{"compound": "NbW5Mo2", "space_group": "I4/mmm", "system": "neutral W vacancy (next to 8 W), 32-atom host supercell, chemical potentials taken from the elemental phases", "method": "HSE06", "remark": "doubtful: it includes the strain energy of another functional's geometry", "formation energy E_f [eV]": 4.97}
{"compound": "HfGe3Si2N8", "space_group": "R3m", "system": "neutral N vacancy (next to 2 Ge, 1 Hf and 1 Si), 28-atom host supercell, chemical potentials taken from the elemental phases", "method": "optB88-vdW", "remark": "doubtful: it includes the strain energy of another functional's geometry", "formation energy E_f [eV]": 2.77}
{"compound": "Ba2CoAgN", "space_group": "P4/mmm", "system": "neutral Co vacancy, 30-atom cell, from the pure elements", "method": "r²SCAN", "remark": "doubtful: the cells may be in different spin or electronic states, so their differences needn't come from the stated change", "formation energy E_f [eV]": 0.63}
{"compound": "HfIrRhNi", "space_group": "Pmmm", "system": "neutral Ni on the Ir site, 32-atom host supercell, chemical potentials taken from the elemental phases", "method": "rMS-RPBEl", "remark": "doubtful: it includes the strain energy of another functional's geometry", "formation energy E_f [eV]": 0.37}
{"compound": "LiHSe", "space_group": "Cc", "system": "neutral Se self-interstitial, 72-atom host supercell, chemical potentials taken from the elemental phases", "method": "r2SCAN+rVV10", "remark": "doubtful: it includes the strain energy of another functional's geometry", "formation energy E_f [eV]": 0.81}
{"compound": "Y3Zr3TaN8", "space_group": "R-3m", "system": "neutral Ta interstitial, 60-atom cell, from the pure elements", "method": "OFR2", "remark": "doubtful: it includes the strain energy of another functional's geometry", "formation energy E_f [eV]": -0.20}
{"compound": "ordered Rh2ZnSn0.5Si0.5", "space_group": "P4/mmm", "system": "neutral C interstitial defect, 32-atom host supercell, chemical potentials taken from the elemental phases", "method": "rev-vdW-DF2", "remark": "doubtful: it includes the strain energy of another functional's geometry", "formation energy E_f [eV]": 2.27}
{"compound": "CoAl2", "space_group": "P4/mmm", "system": "neutral Co self-interstitial, 24-site supercell, μ_Al at the Al-rich limit", "method": "PBEsol", "formation energy E_f [eV]": 0.42}
{"compound": "Ti4AgCu3Al4", "space_group": "Amm2", "system": "neutral Al vacancy (next to 1 Ag, 2 Al, 3 Cu and 6 Ti), 36-atom host supercell, chemical potentials taken from the elemental phases", "method": "MACE-MPA-0 (machine-learned potential)", "formation energy E_f [eV]": 2.25}
{"compound": "Ca3Pd4Al4", "space_group": "I-42m", "system": "neutral Al-on-Pd antisite, 33-atom cell, from the pure elements", "method": "rev-vdW-DF2", "remark": "doubtful: it includes the strain energy of another functional's geometry", "formation energy E_f [eV]": 1.40}
{"compound": "Mg3MnN3", "space_group": "P-3", "system": "neutral H interstitial defect, 42-atom host supercell, chemical potentials taken from the elemental phases", "method": "PET-OMat-S (machine-learned potential)", "formation energy E_f [eV]": 0.30}
{"compound": "TiNb3C2N2", "space_group": "I4/mmm", "system": "neutral Nb vacancy (next to 4 C and 2 N), 32-atom host supercell, chemical potentials taken from the elemental phases", "method": "PET-OMat-S (machine-learned potential)", "formation energy E_f [eV]": 3.14}
{"compound": "SrY2Ag2Al7", "space_group": "C2/m", "system": "neutral Sr interstitial, 36-atom cell, from the pure elements", "method": "SOGGA", "remark": "doubtful: it includes the strain energy of another functional's geometry", "formation energy E_f [eV]": 3.67}
{"compound": "Ra2ScWO6", "space_group": "Fm-3m", "system": "neutral W on the Sc site, 40-atom host supercell, chemical potentials taken from the elemental phases", "method": "r2SCAN+SOC", "formation energy E_f [eV]": 6.05}
{"compound": "In3BiTe4", "space_group": "I4/mmm", "system": "neutral In vacancy (site 2 of 2), 32-atom cell, from the pure elements", "method": "SG4", "remark": "doubtful: it includes the strain energy of another functional's geometry", "formation energy E_f [eV]": 0.47}
{"compound": "ordered Hf2.5Ti2.5Ge3", "space_group": "Amm2", "system": "neutral O interstitial defect, 32-atom host supercell, chemical potentials taken from the elemental phases", "method": "r²SCAN", "remark": "doubtful", "formation energy E_f [eV]": -5.63}